Calculated properties

formula	space group	system	method	remark	result
Br⁻ production by DEA to gas-phase RuOBr3 with RuOBr2 as the neutral fragment	-	-	CCSD(T)//ωB97X-D3(BJ)	not checked against measurements; some of this molecule's thresholds have a large triples correction; a ground state's spin is unsure; spin-contaminated	thermochemical reaction threshold ΔE(0 K) -1.41 eV
gas-phase reaction Zr(NMe2)3(OPh) → Zr(NMe2)3 + OPh	-	-	a collision-limit estimate on r²SCAN-D4//PBE0-D3(BJ)	not checked against measurements	log₁₀ of the upper-bound high-pressure-limit rate coefficient in s⁻¹ at 200 °C -25.9; log₁₀ of the upper-bound high-pressure-limit rate coefficient in s⁻¹ at 300 °C -18.0; log₁₀ of the upper-bound high-pressure-limit rate coefficient in s⁻¹ at 400 °C -12.5
CsCl-type NiAl(110) / about 10 Å of melt-quenched TaN / CsCl-type NiAl(110) junction	-	minimum-energy sample out of 3 small ones, bottom layer first, close-packed directions ∥	LAK + Landauer transport	the same calculation in r2SCAN missed its lab check on sharp joins of pure metals; a learned potential made the glass	RA product 3.76 fΩ m²; mean probability of electron backscattering at the interface 79.4 %; ballistic Landauer conductance per unit area 0.2113 ×10¹⁵ S/m²
the gas-phase dissociative ionization e⁻ + AlMe2(NCO) → AlMe2 + NCO⁺ + 2 e⁻	-	-	CCSD(T)//ωB97X-D3(BJ)	not checked against measurements	thermochemical reaction threshold ΔE(0 K) 17.18 eV
polar o-phase of ZrO2 (Pca2₁)	-	biaxial strain -1% in the (001) film plane, domain-wall-free switching along the path that swaps polar and spacer layers	RPA@r²SCAN on r²SCAN+rVV10 geometries	not checked against measurements	polarization reversal barrier 47.4 meV per formula unit
non-symmetric (1 -1 0)/(5 -1 -12) boundary between C11b WSi2 crystallites misoriented by 70°	-	-	r²SCAN + Landauer transport	this method missed its lab check on pure metals' clean boundaries; sensitive to the cell, as the crystal has few channels	RA product 12.2 fΩ m²; electron reflection coefficient R (mean), (1 -1 0) side incidence 60.3 %; electron reflection coefficient R (mean), (5 -1 -12) side incidence 66.7 %; ballistic Landauer conductance per unit area 0.05196 ×10¹⁵ S/m²
isolated neutral K–Mo diatomic system	-	pair potential normalized to the Coulomb repulsion of the bare nuclei, lowest electronic state obtained	scalar-relativistic r²SCAN	not checked against measurements	screening function at an interatomic distance of 2 Å 0.000533; screening function at an interatomic distance of 2.2 Å 0.000303; screening function at an interatomic distance of 2.4 Å 0.000152; screening function at an interatomic distance of 2.6 Å 4.21e-05; screening function at an interatomic distance of 2.8 Å -3.81e-05; screening function at an interatomic distance of 3 Å -9.44e-05
InGaZnO4 (R3m) with Sn on 11.1% of the Ga sites (1.4×10²¹ cm⁻³)	-	crystal with Ga and Zn in separate layers, periodic array of neutral dopants, at the undoped r2SCAN lattice, no spin-orbit coupling	HSE06 on r²SCAN geometries	not checked against measurements	impurity scattering potential for electrons (rms matrix element times cell volume) at q = 0.73 Å⁻¹ and 1.51 eV from the conduction band edge 140 eV Å³
orthorhombic Mg2Au	Pnma	r²SCAN geometry, b < a < c setting	LAK	-	Sharvin conductance per unit area through the (001) plane 0.710 ×10¹⁵ S/m²; Sharvin conductance per unit area through the (100) plane 0.651 ×10¹⁵ S/m²; Sharvin conductance per unit area through the (010) plane 0.693 ×10¹⁵ S/m²; Sharvin conductance per unit area through the (110) plane 0.711 ×10¹⁵ S/m²; Sharvin conductance per unit area through the (101) plane 0.649 ×10¹⁵ S/m²; Sharvin conductance per unit area through the (011) plane 0.716 ×10¹⁵ S/m²
rearranged form of amorphous InGaZnO4 with OH, after adsorbing 6.9 HF per nm²	-	removal of one surface atom as H2O(g), 1.16 nm² cell	HSE06//r²SCAN+rVV10	not checked against measurements; a rebuilt layer, which a real surface needn't reach; an upper bound; one patch of a glass that a learned potential made	lowest-energy removal cost among the sites examined, any ligands taken off the surface 0.83 eV
the reaction C2H4* → CH2CH* + H* on Si-terminated C54-TiSi2(111)	-	-	rev-vdW-DF2	-	TS C···H distance (bond cleavage) 1.69 Å; rigid-slab imaginary frequency at the first-order saddle point, given as a positive number 905 cm^-1; net Bader charge on the adsorbate in the activated complex -1.53 e; ZPE difference between transition state and initial state -0.15 eV
the gas-phase dissociation Pd(allyl)(OH)⁻ → Pd(OH) + allyl⁻	-	-	ωB97M-V//ωB97X-D3(BJ)	not checked against measurements; unsure, as CCSD(T) disagrees	energy change on dissociation at 0 K 3.06 eV